[LDA (VWN)] V₄CrFe₃ (P4/mmm): density of states within about 0.2 eV of the Fermi level = 1.223 states/eV per atom, spin polarisation near the Fermi level = 36.81 %, largest spin moment on one atom = 0.735 μB